Simulation summary

## HgCd5S4Te2 [P3m1]
MACE-MPA-0 (machine-learned potential) results
polycrystalline shear modulus in the Voigt-Reuss-Hill approximation: 13.17 GPa
isotropic Young's modulus in the Voigt–Reuss–Hill (VRH) scheme: 35.76 GPa
c11: 59.42 GPa
c12: 35.51 GPa
c13: 29.13 GPa
c33: 71.71 GPa

## Ni3Co3Fe [R3m, #160]
MACE-MPA-0 (machine-learned potential) results
polycrystalline shear modulus in the Voigt-Reuss-Hill approximation: 91.21 GPa
isotropic Young's modulus in the Voigt–Reuss–Hill (VRH) scheme: 236.2 GPa
c11: 340.7 GPa
c12: 130.8 GPa
c13: 103.0 GPa
c33: 374.9 GPa

## Nb5Pd [Cmmm]
SevenNet-0 (machine-learned potential) results
polycrystalline shear modulus in the Voigt-Reuss-Hill approximation: 16.56 GPa
isotropic Young's modulus in the Voigt–Reuss–Hill (VRH) scheme: 48.27 GPa
Poisson's ratio (Voigt–Reuss–Hill average): 0.457
polycrystalline longitudinal sound velocity: 4.863 km s⁻¹
polycrystalline shear wave velocity: 1.366 km s⁻¹
θD from the mean sound velocity: 177.6 K

## GaBAl3O8 [Cm, #8]
MACE-MPA-0 (machine-learned potential) results
polycrystalline shear modulus in the Voigt-Reuss-Hill approximation: 56.60 GPa
isotropic Young's modulus in the Voigt–Reuss–Hill (VRH) scheme: 145.1 GPa
Poisson's ratio (Voigt–Reuss–Hill average): 0.282
polycrystalline longitudinal sound velocity: 7.096 km s⁻¹
polycrystalline shear wave velocity: 3.912 km s⁻¹
θD from the mean sound velocity: 602.5 K

## Au8Ge [I4/mmm, #139]
DFT-PBEsol results
polycrystalline shear modulus in the Voigt-Reuss-Hill approximation: 14.34 GPa
isotropic Young's modulus in the Voigt–Reuss–Hill (VRH) scheme: 41.75 GPa
c11: 167.4 GPa
c12: 147.0 GPa
c13: 153.9 GPa
c33: 169.0 GPa

## YGdO4 [C2/m, #12], C2/m order with 64% unlike pairs
MACE-MPA-0 (machine-learned potential) results
polycrystalline shear modulus in the Voigt-Reuss-Hill approximation: 48.78 GPa
isotropic Young's modulus in the Voigt–Reuss–Hill (VRH) scheme: 132.0 GPa
maximum zone-centre phonon frequency ω_max of the modelled cell: 874.8 1/cm
energy per atom referenced to the Cm atomic arrangement: -0.229 meV/atom
Poisson's ratio (Voigt–Reuss–Hill average): 0.353
polycrystalline longitudinal sound velocity: 5.817 km s⁻¹

## W7Rh6 [R-3m]
SevenNet-0 (machine-learned potential) results
polycrystalline shear modulus in the Voigt-Reuss-Hill approximation: 66.15 GPa
isotropic Young's modulus in the Voigt–Reuss–Hill (VRH) scheme: 186.7 GPa
c11: 483.6 GPa
c12: 312.0 GPa
c13: 244.0 GPa
c33: 594.0 GPa

## Zn2MgSSe2 [Imm2, #44]
DFT-PBEsol results
polycrystalline shear modulus in the Voigt-Reuss-Hill approximation: 23.94 GPa
isotropic Young's modulus in the Voigt–Reuss–Hill (VRH) scheme: 63.67 GPa
Poisson's ratio (Voigt–Reuss–Hill average): 0.330
polycrystalline longitudinal sound velocity: 4.704 km s⁻¹
polycrystalline shear wave velocity: 2.371 km s⁻¹

## CaAgZnSi2 [F222], F222 order
SevenNet-l3i5 (machine-learned potential) results
polycrystalline shear modulus in the Voigt-Reuss-Hill approximation: 26.76 GPa
isotropic Young's modulus in the Voigt–Reuss–Hill (VRH) scheme: 71.37 GPa
maximum zone-centre phonon frequency ω_max of the modelled cell: 448.6 1/cm
energy per atom referenced to the I-4m2 atomic arrangement: 4.081 meV/atom
Poisson's ratio (Voigt–Reuss–Hill average): 0.334
polycrystalline longitudinal sound velocity: 4.734 km s⁻¹

## Ta4CuAgGa2 [Pm]
PET-OMat-S (machine-learned potential) results
polycrystalline shear modulus in the Voigt-Reuss-Hill approximation: 41.31 GPa
isotropic Young's modulus in the Voigt–Reuss–Hill (VRH) scheme: 112.1 GPa
Poisson's ratio (Voigt–Reuss–Hill average): 0.357
polycrystalline longitudinal sound velocity: 3.825 km s⁻¹
polycrystalline shear wave velocity: 1.806 km s⁻¹
θD from the mean sound velocity: 235.5 K

## HfZr2CrC4 [C2/m]
MACE-MPA-0 (machine-learned potential) results
polycrystalline shear modulus in the Voigt-Reuss-Hill approximation: 155.9 GPa
isotropic Young's modulus in the Voigt–Reuss–Hill (VRH) scheme: 377.7 GPa
Poisson's ratio (Voigt–Reuss–Hill average): 0.211
polycrystalline longitudinal sound velocity: 7.260 km s⁻¹
polycrystalline shear wave velocity: 4.393 km s⁻¹
θD from the mean sound velocity: 634.2 K

## AlGaIn2P4 [P3m1, #156]
PET-OMAD-S (machine-learned potential) results
polycrystalline shear modulus in the Voigt-Reuss-Hill approximation: 34.62 GPa
isotropic Young's modulus in the Voigt–Reuss–Hill (VRH) scheme: 89.44 GPa
c11: 119.2 GPa
c12: 52.64 GPa
c13: 38.64 GPa
c33: 146.8 GPa

## La3SnC2 [I4/mmm]
MACE-MPA-0 (machine-learned potential) results
polycrystalline shear modulus in the Voigt-Reuss-Hill approximation: 24.96 GPa
isotropic Young's modulus in the Voigt–Reuss–Hill (VRH) scheme: 66.07 GPa
c11: 119.6 GPa
c12: 95.14 GPa
c13: 20.71 GPa
c33: 86.85 GPa

## Lu2Sc3GaN6 [Pm]
PET-OMAD-S (machine-learned potential) results
polycrystalline shear modulus in the Voigt-Reuss-Hill approximation: 138.2 GPa
isotropic Young's modulus in the Voigt–Reuss–Hill (VRH) scheme: 335.0 GPa
Poisson's ratio (Voigt–Reuss–Hill average): 0.212
polycrystalline longitudinal sound velocity: 6.991 km s⁻¹
polycrystalline shear wave velocity: 4.224 km s⁻¹
θD from the mean sound velocity: 617.5 K

## Ir3Cr [Pm-3m, #221]
PET-OMat-S (machine-learned potential) results
polycrystalline shear modulus in the Voigt-Reuss-Hill approximation: 203.5 GPa
isotropic Young's modulus in the Voigt–Reuss–Hill (VRH) scheme: 501.1 GPa
c11: 503.3 GPa
c12: 214.2 GPa
c44: 255.9 GPa
Poisson's ratio (Voigt–Reuss–Hill average): 0.231

## Al3Te2Se2 [C2/m, #12]
PET-OMat-S (machine-learned potential) results
polycrystalline shear modulus in the Voigt-Reuss-Hill approximation: 28.97 GPa
isotropic Young's modulus in the Voigt–Reuss–Hill (VRH) scheme: 71.05 GPa
Poisson's ratio (Voigt–Reuss–Hill average): 0.226
polycrystalline longitudinal sound velocity: 4.104 km s⁻¹
polycrystalline shear wave velocity: 2.441 km s⁻¹
θD from the mean sound velocity: 278.5 K

## PtCoNi4 [Pmmm]
MACE-MPA-0 (machine-learned potential) results
polycrystalline shear modulus in the Voigt-Reuss-Hill approximation: 98.35 GPa
isotropic Young's modulus in the Voigt–Reuss–Hill (VRH) scheme: 256.5 GPa
Poisson's ratio (Voigt–Reuss–Hill average): 0.304
polycrystalline longitudinal sound velocity: 5.537 km s⁻¹
polycrystalline shear wave velocity: 2.938 km s⁻¹
θD from the mean sound velocity: 428.5 K

## Sc2Pd9Ga [P4/mmm]
MACE-MPA-0 (machine-learned potential) results
polycrystalline shear modulus in the Voigt-Reuss-Hill approximation: 53.21 GPa
isotropic Young's modulus in the Voigt–Reuss–Hill (VRH) scheme: 141.2 GPa
c11: 183.7 GPa
c12: 111.8 GPa
c13: 113.7 GPa
c33: 180.0 GPa

## NaCsPo [P4/nmm, #129]
PET-MAD-S 1.6 (machine-learned potential) results
polycrystalline shear modulus in the Voigt-Reuss-Hill approximation: 6.77 GPa
isotropic Young's modulus in the Voigt–Reuss–Hill (VRH) scheme: 17.32 GPa
c11: 25.90 GPa
c12: 4.12 GPa
c13: 10.55 GPa
c33: 15.96 GPa

## Li2Ba2SbBi [P-6m2, #187]
PET-MAD-S 1.6 (machine-learned potential) results
polycrystalline shear modulus in the Voigt-Reuss-Hill approximation: 22.32 GPa
isotropic Young's modulus in the Voigt–Reuss–Hill (VRH) scheme: 52.84 GPa
c11: 62.07 GPa
c12: 10.33 GPa
c13: 16.53 GPa
c33: 41.93 GPa

## Nb2CaLi2O7 [I4/mmm, #139]
SevenNet-0 (machine-learned potential) results
polycrystalline shear modulus in the Voigt-Reuss-Hill approximation: 61.78 GPa
isotropic Young's modulus in the Voigt–Reuss–Hill (VRH) scheme: 153.4 GPa
c11: 288.3 GPa
c12: 77.19 GPa
c13: 58.94 GPa
c33: 85.63 GPa

## AlTi3Mn2S8 [R-3m, #166]
PET-OMat-S (machine-learned potential) results
polycrystalline shear modulus in the Voigt-Reuss-Hill approximation: 27.93 GPa
isotropic Young's modulus in the Voigt–Reuss–Hill (VRH) scheme: 74.25 GPa
c11: 107.4 GPa
c12: 49.62 GPa
c13: 51.90 GPa
c33: 135.3 GPa

## In6P3AsSb2 [P3m1, #156]
DFT-r2SCAN results
polycrystalline shear modulus in the Voigt-Reuss-Hill approximation: 27.09 GPa
isotropic Young's modulus in the Voigt–Reuss–Hill (VRH) scheme: 69.94 GPa
c11: 95.68 GPa
c12: 38.11 GPa
c13: 31.15 GPa
c33: 109.2 GPa

## Cu4Ni [P42/m, #84]
MACE-MPA-0 (machine-learned potential) results
polycrystalline shear modulus in the Voigt-Reuss-Hill approximation: 53.44 GPa
isotropic Young's modulus in the Voigt–Reuss–Hill (VRH) scheme: 142.2 GPa
c11: 196.6 GPa
c12: 99.55 GPa
c13: 123.2 GPa
c33: 171.0 GPa